DFT (PBEsol) predicts that Nb diffusion along the (10-12)[1-210] symmetric tilt grain boundary in hcp Ru (remark: the same calculation in r2SCAN missed its lab check) has a migration barrier of the pair of substitutional Nb and a vacancy on Ru sites (along [1-210]) of 2.53 eV and a migration barrier of the pair of substitutional Nb and a vacancy on Ru sites (along [10-1-1]) of 3.12 eV.